Computed values

| Formula | Space group | Theory | Remark | Result | experiment |
|---|---|---|---|---|---|
| Na2Si2O5 | Pbcm | r2SCAN | - | formation energy -2.71 eV per atom | Na2Si2O5 (phase not stated): formation enthalpy = -590.78 kcal/mol, or -2.8465 eV/atom (single crystal, 298.15 K, HF solution calorimetry) |
| Sr2TaN3(0 1 0) slab | C2/c | r2SCAN | - | ionization potential 2.45 eV | - |
| Ga31SbAs8P24 | R3m | r2SCANh | - | formation energy -0.48 eV per atom | - |
| KNi2B2 | Cmcm | r2SCAN | - | formation energy -0.21 eV per atom | - |
| CaAl2Se4 | P-3m1 | HSE06 | - | calculated band gap 1.71 eV | - |
| K2Ba5S2 | P-3m1 | r2SCAN+rVV10 | - | net magnetic moment 0.14 μB per atom | - |
| Mg3Be4Te7 | P21 | derived from a search for surface states (r2SCAN+rVV10) | may differ on a face or cut of like energy | share of the crystal's semilocal gap that the face keeps 95 % | - |
| Zr2MoAl3 | R-3m | r2SCAN | - | formation energy -0.48 eV per atom | - |